Simulation summary

Q: What does PBEsol on r²SCAN geometries give for Sb diffusing by the vacancy mechanism in dinickel silicide (Pnma) (Sb on an Ni site next to an Ni vacancy, the lowest-energy complex having Sb shifted to Si's site, axis order b < a < c, μ limits set by elemental references or spontaneous vacancies, other phases excluded) (remark: the same calculation in r2SCAN missed its lab check; an upper bound; diffusion in real samples may be far faster)?
A: The activation energy for diffusion including vacancy formation in the nickel-rich limit is 2.19 eV and the activation energy for diffusion including vacancy formation in the silicon-rich limit is 1.25 eV.

Q: What does HSE06 give for O-site P (PO) in bixbyite indium sesquioxide (defect charge +2, electron spin 1/2, point symmetry ~C1) (remark: this charge is never the stable one)?
A: The total net spin on indium atoms is 0.09 electrons, the total net spin on oxygen atoms is 0.31 electrons and the total net spin on phosphorus atoms is 0.60 electrons.

Q: What does r2SCAN give for P21/c HfO2 co-doped with 3.12% Al and 3.12% Y on the cation sublattice, charge-compensated by vacancies on 1.56% of O sites (zero stress, one Hf30AlYO63 special quasirandom structure (SQS)) (remark: not checked against measurements)?
A: The orientationally averaged ε∞ is 4.48.

Task: estimate the rev-vdW-DF2 result for OOH adsorbed on Rh(111) precovered with 1.9 (MeCp) per nm² (1.57 nm² cell) (remark: an adsorbed state may be short-lived).
Answer: Bader charge on the adsorbate (net) -0.60 e, adsorption-induced work function change 0.23 eV and highest harmonic wavenumber of the adsorbate 3292 cm-1

Q: What does harmonic transition-state theory on optB88-vdW//rev-vdW-DF2 give for the reaction cyclo[C(CH3)(SiH3)CHCHCHCH]* → (MeCp)* + SiH3* on Si-terminated HfSi(210) (axes b < c < a) (remark: the same calculation in rev-vdW-DF2 missed its lab check on barriers)?
A: The log10 of the forward rate constant in s⁻¹ at 200 °C is 9.5, the log10 of the forward rate constant in s⁻¹ at 300 °C is 10.2, the log10 of the forward rate constant in s⁻¹ at 400 °C is 10.7, the log10 of the reverse reaction rate per site in s⁻¹ at unit coverages and 300 °C is 3.2 and the log₁₀ of the surface reaction probability per collision from the gas phase at 300 °C is 0.0.

Task: estimate the rev-vdW-DF2 result for the band of the C-C stretch of CH3 bonded to C (mixed with the rock of CH3 bonded to C; skeletal bend at S bonded to C and three Ru; one mode per cell) at the reacting site after the step EtSH → SEt* + H* (EtSH dissociates at a bond to H) on bare Ru(0001) (1.0 nm² cell) (remark: not checked against measurements; the product may have lower forms).
Answer: integrated IR absorption intensity per cell, polarised along the surface normal 1.0 km/mol

Q: What does r²SCAN+rVV10 give for the band of the rock of CH3 bonded to Si (mixed with the antisymmetric Si-C stretch of CH3 bonded to Si; the 2nd highest in wavenumber of 3 such; 2 modes per cell) at the reacting site before the step O-SiMe3* + SiH2(NEt2)2 → O-SiH2(NEt2)* + SiMe3(NEt2) (earlier: SiMe3(NMe2) binds at O-H and loses NMe2 as HNMe2) on α-cristobalite SiO2(101) slab bearing 4.9 single silanols (≡Si-OH) per square nanometer of surface (slab model with a cell area of 1.6 nm²) (remark: such values missed their lab check in r2SCAN+rVV10)?
A: The harmonic wavenumber of the lowest mode in the band is 758 cm-1 and the harmonic vibrational frequency of the band's highest mode is 767 cm-1.

Task: estimate the HSE06 result for an O vacancy with 2 N in place of 2 O beside it near the interface of amorphous Al2O3 on amorphous InGa3Zn2O8 (a-InGa3Zn2O8 side of interface 1, d = 0.3 Å) (remark: one site in one model; a metastable level; involves a charge at which two N have bonded as N2 or its anion; the defect moves or rebonds away from this site; includes a wider rearrangement of the stack; an unsure charge correction; this method missed its lab check).
Answer: (+6/+5) charge transition level above the a-InGa3Zn2O8 VBM 2.05 eV

Q: What does PBEsol with a finer k-mesh on r²SCAN+rVV10 geometries give for a wurtzite-type Al0.75Y0.25N(0001) capacitor with C-terminated TaC(111) electrodes at zero bias (idealized single-domain stack with sharp interfaces, film of 8 cation planes with minority cations ordered in zigzag chains, its in-plane lattice imposed on TaC (NaCl prototype)) (remark: the same calculation in HSE06 missed its lab check; the electrode is strained by up to 6.2%)?
A: The conduction-band offset from the electrode Fermi level (P away from the interface) is 0.84 eV, the EC − EF at the interface that the polarisation points towards is 1.66 eV, the hole SBH at the interface on the tail side of the polarization vector is 1.88 eV and the p-type Schottky barrier with polarisation pointing towards the interface is 1.06 eV.

Q: What does r²SCAN on r²SCAN+rVV10 geometries give for substitutional Si on the Ga site at the 180° domain wall lying in the (11-20) plane of wurtzite GaN (armchair inversion domain boundary, charge state +1, one defect per 114 Å² of wall area) (remark: not checked against measurements; uncorrected for its images' field, which can attract the wall)?
A: The binding energy between defect and domain wall, Eb > 0 for attraction is 0.135 eV and the defect energy offset between the two domains, magnitude is 0.000 eV.

Q: What does PBEsol on r²SCAN+rVV10 geometries give for a free-standing (101) slab of tetragonal (P42/nmc) HfO2 with 6 cation layers (indexed on a 3.6 × 3.6 × 5.2 Å cell, with 2 H2O taken up on each face, doped with 1 Al for Hf and 1 interstitial H per 45 Å² cell, dopants in the second cation layer at the face with the lower vacuum level before doping) (remark: not checked against measurements; the doped film is only metastable; sensitive to the arrangement of H)?
A: The change in the vacuum-level step ΔE_vac due to doping (high-E_vac minus low-E_vac surface, labeled before doping) is -0.15 eV.

Q: What does PBEsol ΔSCF on r²SCAN geometries give for Ga-site Be paired with a Ga-on-As antisite (BeGa–GaAs) in cubic gallium(III) arsenide (charge -1, atom: Be with 3 As at 2.21 Å, part of the defect) (remark: such values missed their lab check, which had only other elements; one k-point can split like atoms by about 0.3 eV; less sure, as charge may have moved towards the hole)?
A: The Be 1s core-level shift with respect to Be_Ga in the -1 charge state is 0.40 eV.

Q: What does transition-state theory on PBEsol with r²SCAN+rVV10's prefactor give for a single W atom adsorbed on a pseudomorphic Nb bilayer on Ta(110) (remark: not checked against measurements; the added element's arrangement is assumed)?
A: The single-path hopping rate in the most favorable direction at 25 °C is 1100 s⁻¹, the single-path hopping rate in the most favorable direction at 100 °C is 78000 s⁻¹, the single-path hopping rate in the most favorable direction at 250 °C is 9.7e+06 s⁻¹ and the single-path hopping rate in the most favorable direction at 400 °C is 1.4e+08 s⁻¹.

Task: estimate the r2SCAN result for hydrogen interstitial (H_i) in amorphous In-La oxide with In:La = 5:1 (-1 charge state, H–In bond lengths 1.78 Å and 2.11 Å, shortest H···O distance 2.64 Å) (remark: a learned potential made the glass; this method's wavenumbers just missed their lab check).
Answer: frequency of the highest harmonic H mode 1639 cm-1 and QB(H) -0.44 e

Task: estimate the LAK on r²SCAN geometries result for an O atom (bonded to 3 In and 1 Zn; 3.91 Å from the defect) at an O vacancy (charge +2; the missing O was bonded to 1 In and 3 Zn; nearest metals Zn at 1.9 Å, Zn at 2.3 Å, Zn at 2.4 Å, In at 2.5 Å and In at 3.3 Å) in amorphous oxide of In and Zn in the atomic ratio 2:1 (remark: such values missed their lab check; a learned potential made the glass).
Answer: ¹⁷O quadrupole coupling constant (C_Q) -2.06 MHz

Q: What does PBEsol give for Ta transport along the Σ9 (114)[1-10] symmetric tilt GB in bcc Mo (remark: the same calculation in r2SCAN missed its lab check)?
A: The total activation energy for diffusion along [22-1] is 3.47 eV.

Task: estimate the DD-PBE0 on HSE06 geometries result for Si-site vanadium paired with a F interstitial defect in 4H-carborundum (P6_3mc) (4H polytype, charge -2, spin 1, on the hexagonal site of Si, about Cs symmetry, nucleus: C with 3 Si at 1.83 to 1.84 Å and 1 V at 2.03 Å, 2.03 Å from the atom with the most spin).
Answer: ¹³C isotropic hyperfine parameter a_iso -11.2 MHz, ¹³C anisotropic hyperfine parameter b (A∥ = a + 2b) 1.00 MHz and spin-up minus spin-down electron count in the atom's Voronoi cell 0.017 electrons

Task: estimate the r2SCAN result for a Co interstitial defect (Co_i) in o-hafnium dioxide (Pca2_1) (minimum-energy geometry along the jump path) (remark: the supercell may bias an open shell's anisotropy; not checked against measurements).
Answer: minimum principal component of the elastic dipole tensor for q = 0 (positive = expansive) 9.9 eV, middle principal value of the elastic dipole tensor Pij at q = 0 (positive = expands the crystal) 11.9 eV and maximum eigenvalue of the elastic dipole tensor Pij for q = 0 (positive = expansive) 14.6 eV

Task: estimate the r2SCAN result for an O atom (bonded to 1 In and 3 Zn; 3.09 Å from the defect) at interstitial H (charge -1; as a hydroxyl; nearest metals Zn at 2.5 Å, Zn at 2.5 Å, Zn at 2.5 Å, Zn at 2.6 Å and Zn at 3.1 Å) in amorphous oxide of In and Zn in the atomic ratio 1:5 (remark: such values missed their lab check; a learned potential made the glass; it may ionize in a larger cell; metals trap two of the electrons, and in HSE06 such forms are almost never as stable as charge +1).
Answer: ¹⁷O quadrupole coupling constant (C_Q) 5.17 MHz and asymmetry ηQ of the quadrupole coupling tensor 0.24

Task: estimate the r2SCAN result for a Ga atom (with a share of the trapped electrons; neighbours O at 1.86, 1.89 and 1.94 Å; nearest metal Ga at 2.47 Å; 3.79 Å from the defect) at interstitial H (charge -1; as a hydroxyl; nearest metals Zn at 2.4 Å, Zn at 2.5 Å, Ga at 2.6 Å, Zn at 2.7 Å and Ga at 3.2 Å) in amorphous oxide of Ga and Zn in the atomic ratio 1:2 (remark: a learned potential made the glass; the structure isn't a minimum in HSE06; metals trap two of the electrons, and in HSE06 such forms are almost never as stable as charge +1; includes a lasting rearrangement of the glass).
Answer: gain ΔNs in sphere-integrated s-state occupation, referenced to the same atom in the defect-free system 0.09

Q: What does r2SCAN give for ruthenium monosilicide (Pm-3m) (under uniaxial compression along [100], all other stress components relaxed) (remark: past the first instability in r2SCAN)?
A: The shortest interatomic distance d(Ru–Ru) at the highest stress for pairs that were neighbours before straining is 2.45 angstrom, the maximum Ru-Ru distance at maximum stress among pairs that are neighbors at zero strain is 3.09 angstrom, the shortest interatomic distance d(Si–Si) at the highest stress for pairs that were neighbours before straining is 2.45 angstrom, the maximum Si-Si distance at maximum stress among pairs that are neighbors at zero strain is 3.09 angstrom, the minimum Ru–Si distance at maximum stress among atoms that are neighbors in the unstrained crystal is 2.5 angstrom and the longest Ru-Si distance at maximum stress among pairs that are neighbours in the undeformed lattice is 2.50 angstrom.

Q: What does rev-vdW-DF2 give for the band of the O-H stretch of OH bonded to three La (the lower in wavenumber of 2 such; one mode per cell) at the reacting site before the step O-H* + MoO2Cl2 → O-MoO2Cl* + HCl on hydroxylated h-La2O3(0001) slab carrying 10.0 OH groups per nm² (slab model with a cell area of 1.2 nm²) (remark: not checked against measurements; one of several forms of this termination)?
A: The integrated IR absorption intensity per cell, polarised along the surface normal is 5.0 km/mol.

Q: What does r2SCAN give for (111) cleavage through a layer of substitutional Zn on Ir sites in iridium (Fm-3m) (Zn coverage 3.91 atoms nm⁻² or 1 per 4 primitive 1×1 cells of the plane, no net cell charge, cut through a 2.22 Å interlayer gap, Zn embedded in the bulk before separation)?
A: The q_Bader(Zn) is 0.76 e, the minimum Zn-Ir distance is 2.721 angstrom and the out-of-plane expansion at the sheet is 0.01 angstrom.

Task: estimate the rev-vdW-DF2 on r²SCAN+rVV10 geometries result for one NO molecule in SiO2 glass with six Si atoms per OH group (represented by Si36O75H6) (lowest-energy site in one cell, centered 3 Å from the nearest atom of the pristine glass, shortest contact N–O 3.00 Å) (remark: not checked against measurements; the glass is a bond-switching model; the search can miss sites where the gas takes an electron or reacts).
Answer: energy of solution from the gas phase (negative if energetically favourable) -0.32 eV